{"formula": "Ta4Co3", "sg": "P6/mmm", "case": "no spin", "xc": "r2SCAN meta-GGA", "bulk modulus [GPa]": 241}